Calculated properties

* trigonal Zr3SSe5 [P31m, #157]: PET-OMAD-S+D3(BJ) (machine-learned potential) volume per atom 22 Å³/atom